DFT results

MnSn<sub>2</sub>O<sub>6</sub> in P4<sub>2</sub>/mnm, #136, element: Mn by PBEsol+U+V (U and V by linear response) -> largest moment of an atom by PBEsol+U+V 2.84 μB
AgMnVO4 in Pnma, element: Mn by PBEsol+U+V (U and V by linear response) -> largest moment of an atom by PBEsol+U+V 4.18 μB
α-V2O5 in Pmmn, element: V by PBEsol+U+V (U and V by linear response) -> largest moment of an atom by PBEsol+U+V 0.00 μB
PbMg<sub>7</sub>Ni<sub>16</sub>O<sub>32</sub> in C2, #5, element: Ni by PBEsol+U+V (U and V by linear response) -> largest moment of an atom by PBEsol+U+V 1.66 μB
KGe<sub>2</sub>V<sub>3</sub>O<sub>9</sub> in P6<sub>3</sub>/mmc, #194, element: V by PBEsol+U+V (U and V by linear response) -> largest moment of an atom by PBEsol+U+V 1.51 μB
Y<sub>2</sub>Ir<sub>2</sub>O<sub>7</sub> in Fd-3m, #227, element: Ir by PBEsol+U+V (U and V by linear response) -> largest moment of an atom by PBEsol+U+V 0.51 μB
B-phase VO<sub>2</sub>, element: V by PBEsol+U+V (U and V by linear response) -> largest moment of an atom by PBEsol+U+V 0.86 μB
α-NaFeO<sub>2</sub>, element: Fe by PBEsol+U+V (U and V by linear response) -> largest moment of an atom by PBEsol+U+V 3.97 μB
RuNbO<sub>4</sub> in I4<sub>1</sub>md, #109, element: Ru by PBEsol+U+V (U and V by linear response) -> largest moment of an atom by PBEsol+U+V 0.60 μB
Ni<sub>2</sub>Co(PO<sub>4</sub>)<sub>2</sub> in P2<sub>1</sub>, #4, element: Ni by PBEsol+U+V (U and V by linear response) -> largest moment of an atom by PBEsol+U+V 2.61 μB
åkermanite-type Sr<sub>2</sub>CoSi<sub>2</sub>O<sub>7</sub>, element: Co by PBEsol+U+V (U and V by linear response) -> largest moment of an atom by PBEsol+U+V 2.51 μB